{"compound": "o-MAX TiMo2AlC2", "method": "PBEsol", "density of states within about 0.4 eV of the Fermi level [states/eV per atom]": 0.437, "shear modulus (Hill average) [GPa]": 139.7, "Young's modulus (Hill average) [GPa]": 349.6, "elastic constant C11 [GPa]": 410.5, "elastic constant C12 [GPa]": 158.4, "elastic constant C13 [GPa]": 145.9}
{"compound": "V6CN5", "space_group": "Amm2", "system": "on the lattice of Ta6CN5", "method": "PBEsol", "density of states within about 0.4 eV of the Fermi level [states/eV per atom]": 0.345}
{"compound": "Nb4Ni4SiGe3", "space_group": "I4mm", "system": "+1.5% uniaxial strain along [110], other dimensions held", "method": "r²SCAN", "density of states within about 0.4 eV of the Fermi level [states/eV per atom]": 0.706, "energy relative to the unstrained cell [meV/atom]": 2.897, "uniaxial stress, positive in tension [GPa]": 4.153}
{"compound": "Ga4Al2N3As3", "space_group": "P-4m2", "method": "WC", "density of states within about 0.4 eV of the Fermi level [states/eV per atom]": 0.144}